First-principles data

PBEsol on r²SCAN+rVV10 geometries gives the short-circuited TaN(111)/wz-ZnO(0001)/TaN(111) heterostructure with each electrode terminated by its N plane (8-cation-layer monodomain film, abrupt interfaces, NaCl-type TaN strained to match) (remark: not checked against measurements; an electrode reconstructed; sensitive to the k-mesh; carriers spilled into the film in r2SCAN+rVV10, so barriers and fields reflect a pinned band edge, not the interface) an out-of-plane electric field in the film (negative if it opposes the polarization) of 3.2 MV/cm.
TASK on r²SCAN+rVV10 geometries gives a short-circuited Pt(001)/PbTiO3(001)/Pt(001) capacitor with a tetragonal P4mm film (17 cation planes thick, ending in PbO, fcc Pt strained to fit the film, abrupt single-domain model, with Sr in place of all the outermost cations at its top interface, polarized away from the top interface) (remark: not checked against measurements) an out-of-plane electric field in the film (negative if it opposes the polarization) of -2.7 MV/cm.
RPBE on r²SCAN+rVV10 geometries gives a wurtzite-phase AlN(0001) film with top and bottom CoAl(110) electrodes shorted together (8 cation layers thick, CsCl-type CoAl strained to match the film, abrupt interfaces, single domain) (remark: not checked against measurements) an out-of-plane electric field in the film (negative if it opposes the polarization) of 2.9 MV/cm.
PBEsol in Quantum ESPRESSO on r²SCAN+rVV10 geometries predicts that FE HfO2(001) (Pca2_1) between Co-terminated CoSi2(001) plates with no voltage across them (8 cation layers thick, fluorite-type CoSi2 strained to match the film, abrupt interfaces, single domain, polarization relative to cubic fluorite) (remark: not checked against measurements; the electrode is strained by up to 5.6%) has an out-of-plane electric field in the film (negative if it opposes the polarization) of 6.6 MV/cm.
RPBE on r²SCAN+rVV10 geometries predicts that a shorted capacitor of polar (Pca21) Hf0.5Zr0.5O2 (111) between Ti(0001) electrodes (6 cation planes thick, ordered alloy, hcp Ti strained to fit the film, abrupt single-domain model, polarization counted from cubic fluorite) (remark: not checked against measurements; the electrode is strained by up to 7.9%; an electrode reconstructed) has an out-of-plane electric field in the film (negative if it opposes the polarization) of 0.7 MV/cm.
r²SCAN+rVV10 gives tetragonal-phase (P4mm) PbTiO3(001) with SrO-terminated SrRuO3(001) top and bottom contacts shorted together (17 cation planes thick, ending in TiO2, cubic perovskite SrRuO3 strained to fit the film, abrupt single-domain model, with Hf in place of all the outermost cations at its top interface, polarized toward the top interface) (remark: not checked against measurements; sensitive to spin; a band edge is near the Fermi level in r2SCAN+rVV10, so carriers may spill into the film) an out-of-plane electric field in the film (negative if it opposes the polarization) of -4.6 MV/cm.
LDA on r²SCAN+rVV10 geometries gives a RuAl(110)/Pca2_1-Hf0.5Zr0.5O2(001)/RuAl(110) heterostructure under short-circuit boundary conditions (8-cation-layer film, cation-ordered, RuAl electrodes (CsCl structure) strained to the film's lattice, monodomain, sharp interfaces, polarization referenced to the cubic fluorite phase) (remark: not checked against measurements) an out-of-plane electric field in the film (negative if it opposes the polarization) of -0.7 MV/cm.
RPBE on r²SCAN+rVV10 geometries gives the Mo/o-Hf0.5Zr0.5O2/Mo stack in short circuit ((001)-oriented Pca2_1 film, (110)-oriented metal) (8 cation layers, chemically ordered alloy, body-centered cubic Mo strained into lattice match with the film, sharp-interface monodomain model, P relative to Fm-3m fluorite, top-interface O excess of 1/2 per terminating cation, polarized from bottom to top) (remark: not checked against measurements) an out-of-plane electric field in the film (negative if it opposes the polarization) of -0.4 MV/cm.
r²SCAN+rVV10 predicts that the Ru/o-Hf0.5Zr0.5O2/Ru stack in short circuit ((111)-oriented Pca2_1 film, (0001)-oriented metal) (6 cation planes thick, ordered alloy, hcp Ru strained to fit the film, abrupt single-domain model, polarization counted from cubic fluorite, with 1/2 O removed for each outermost cation at its top interface, polarized toward the top interface) (remark: not checked against measurements) has an out-of-plane electric field in the film (negative if it opposes the polarization) of -1.1 MV/cm.
r²SCAN+rVV10 predicts that a ZrO2(100) thin-film capacitor (tetragonal P42/nmc phase, Mo(110) electrodes, short-circuited) (8 cation planes thick, clamped to the polar phase's lattice, pseudocubic indices, fourfold axis in the plane along the polar phase's long axis, bcc Mo strained to fit the film, abrupt single-domain model) (remark: not checked against measurements) has an out-of-plane electric field in the film (magnitude) of 0.0 MV/cm.
r²SCAN+rVV10 gives a ferroelectric Pca2_1 Hf0.5Zr0.5O2(001) film sandwiched between Ti-terminated TiN(111) electrodes under short-circuit conditions (8 cation planes thick, ordered alloy, rock-salt TiN strained to fit the film, abrupt single-domain model, polarization counted from cubic fluorite, with Ti in place of all the outermost cations at its top interface, polarized away from the top interface) (remark: not checked against measurements; the film became distorted at an interface) an out-of-plane electric field in the film (negative if it opposes the polarization) of -4.6 MV/cm.
LDA on r²SCAN+rVV10 geometries predicts that a short-circuited V(001)/PbTiO3(001)/V(001) capacitor with a tetragonal P4mm film (16 cation planes thick, ending in TiO2 below and PbO above, bcc V strained to fit the film, abrupt single-domain model, polarized away from the top interface) (remark: not checked against measurements; the electrode is strained by up to 7.9%; sensitive to the k-mesh; carriers spilled into the film in r2SCAN+rVV10, so barriers and fields reflect a pinned band edge, not the interface) has an out-of-plane electric field in the film (negative if it opposes the polarization) of -1.0 MV/cm.
TASK on r²SCAN+rVV10 geometries gives a ferroelectric Pca2_1 Hf0.5Zr0.5O2(001) film sandwiched between Nb-terminated NbN(111) electrodes under short-circuit conditions (t_FE = 8 cation layers, ordered cations, B1-NbN strained to the FE lattice, abrupt monodomain model, P vs. cubic fluorite) (remark: not checked against measurements; an electrode reconstructed) an out-of-plane electric field in the film (negative if it opposes the polarization) of -4.5 MV/cm.
r²SCAN+rVV10 gives the Nb/o-HfO2/Nb stack in short circuit ((001)-oriented Pca2_1 film, (110)-oriented metal) (8 cation layers in the film, Nb (bcc, Im-3m) strained to the film's in-plane lattice, sharp-interface monodomain model, P defined with respect to cubic fluorite) (remark: not checked against measurements) an out-of-plane electric field in the film (negative if it opposes the polarization) of 1.3 MV/cm.
r²SCAN+rVV10 predicts that the Pd/o-Hf0.5Zr0.5O2/Pd stack in short circuit ((001)-oriented Pca2_1 film, (111)-oriented metal) (film thickness 8 cation planes, chemically ordered alloy, face-centered cubic palladium strained in-plane to match the film, atomically sharp interfaces, single-domain state, P measured from cubic fluorite) (remark: not checked against measurements; the electrode is strained by up to 5.4%) has an out-of-plane electric field in the film (negative if it opposes the polarization) of 1.9 MV/cm.
r²SCAN+rVV10 predicts that a short-circuited metal-insulator-metal stack (metal: Pd(110), insulator: wurtzite AlN(0001)) (t_FE = 8 cation layers, Pd (FCC) strained to match the FE, single domain, abrupt metal/FE interfaces) (remark: not checked against measurements) has an out-of-plane electric field in the film (negative if it opposes the polarization) of -5.0 MV/cm.